We ran DFT (PBEsol) on the (10-10) surface of ScRuIn (P-62m) (17.5 Å film) and found that its surface energy is 1.5 J/m².
When the (010) surface plane of SrBiO₂Cl (P2₁/m) (thickness t = 8.4 Å) is calculated with DFT (PBEsol), the surface energy is 0.5 J/m².
When the (010) surface of CuPS (Pnma) (7.1 Å film) is calculated with r2SCAN meta-GGA, the surface energy is 0.5 J/m².
When the (10-10) surface of Pt3Cu (R-3m) (4.7 Å film) is calculated with r2SCAN meta-GGA, the surface energy is 1.9 J/m².
We ran r2SCAN meta-GGA on the (112̄0) surface plane of Sc₂Au₄ZnGa (R3̄m) (thickness t = 6.9 Å) and found that its surface energy is 1.1 J/m².
When the (010) surface of Ti3VC2N2 (C2/m) (7.5 Å film) is calculated with r2SCAN+D3(BJ), the surface energy is 3.6 J/m².
We ran N12 on the (100) surface plane of Rb₂AsOF₅ (I4mm) (thickness t = 11.8 Å) (remark: doubtful: it includes the strain energy of another functional's geometry) and found that its surface energy is 0.1 J/m².
We ran MEAM (force field) on the (11-20) surface of Co3NiAl3 (R3m) (5.3 Å film) and found that its surface energy is 1.6 J/m².